Simulation summary

With HSE, we obtain for TaMoS2Te2 [Pm, #6] an electronic density of states near the Fermi level (within about 0.4 eV) of 0.407 states/eV per atom.

With MS-PBEl, we obtain for a hafnium-for-tantalum substitution (site 1 of 4) in Ta8Nb2C5 [P-1, #2] (site fraction 1/16) an electronic density of states near the Fermi level (within about 0.4 eV) of 0.322 states/eV per atom.

Calculations on a gold-for-rhodium substitution (13-fold site) in YSc2Rh3 [P4/mmm, #123] (site fraction 1/12) with GGA-PBEsol yield an electronic density of states near the Fermi level (within about 0.4 eV) of 0.498 states/eV per atom.

Calculations on a neutral cobalt vacancy (site 1 of 2) in RuCo2CuAl4 [P4/mmm, #123] (32 atoms/cell) with BEEF-vdW yield an electronic density of states near the Fermi level (within about 0.4 eV) of 0.369 states/eV per atom.

Calculations on Mo3Ge4Si2 [C2/m, #12] with r²SCAN yield an electronic density of states near the Fermi level (within about 0.4 eV) of 0.158 states/eV per atom.

With HSE, we obtain for Mg4ScSe5 [I4/mmm, #139] an electronic density of states near the Fermi level (within about 0.4 eV) of 0.190 states/eV per atom.

Calculations on a neutral platinum-on-palladium antisite defect in MgPt6Pd [Fm-3m, #225] (32 atoms/cell) with HSE yield an electronic density of states near the Fermi level (within about 0.4 eV) of 0.755 states/eV per atom.

Calculations on ZrTi4NbN6 [P2/m] with rSCAN yield an electronic density of states near the Fermi level (within about 0.4 eV) of 0.447 states/eV per atom.